DFT results

crystal, system, functional, shortest adsorbate–surface Br–W distance [Å], shortest adsorbate–surface Hf–O distance [Å], largest change in bromine-hafnium bond length on adsorption [Å]
HfBr4 adsorbed on bare monoclinic WO3(001), "coverage 0.92 per nm², intact", r2SCAN+rVV10, 3.01, 2.12, 0.136